In4Te2SeS (P3m1)
functional: r²SCAN+D3(BJ)-ATM+SOC
calculated direct gap E_g,dir: 0.306 eV

boron nitride (BN), two-dimensional crystal, +1.6% biaxial strain in its plane
functional: DFT-PBEsol
calculated direct gap E_g,dir: 4.526 eV

Pb2ZrSnO6 (P4mm)
functional: HSE06@PBE
calculated direct gap E_g,dir: 3.918 eV

In2GaAl2P5 (R3m), +3.6% uniaxial strain along [1-100]
functional: DFT-HSE06
calculated direct gap E_g,dir: 1.712 eV